We ran r2SCAN+U+rVV10 on a (001)-oriented Cu3O6Sc surface in C2/m and found that its valence band maximum below the vacuum level is 7.2 eV. We ran r2SCAN on the (100) surface of AgGaOS in P21/c and found that its valence band maximum below the vacuum level is 5.2 eV. When a (10-12)-oriented CaCuP surface in P63/mmc is calculated with r2SCAN, the valence band maximum below the vacuum level is 3.2 eV. When a (001)-oriented BrCuHgSe surface in Pmma is calculated with r2SCAN+rVV10, the valence band maximum below the vacuum level is 5.5 eV. We ran r2SCAN+rVV10 on a (10-14)-oriented B2O6SrTi surface in R-3 and found that its valence band maximum below the vacuum level is 6.5 eV. When the (11-1) surface of TbCuSeS in P21/c is calculated with r2SCAN (remark: 4f levels left out), the valence band maximum below the vacuum level is 5.2 eV. We ran r2SCAN on a (010)-oriented AlGeO5V surface in Pnma and found that its valence band maximum below the vacuum level is 6.5 eV. We ran r2SCAN+rVV10 on a (01-12)-oriented GdO surface in R-3m and found that its valence band maximum below the vacuum level is 2.9 eV.